Computed values

monoclinic Sr₂WO₅ (No. 12) by PBEsol -> average electron effective mass 0.73 m0
rhombohedral Sc₃In₂N₅ (No. 166) by vdW-DF-C09 -> average electron effective mass 0.37 m0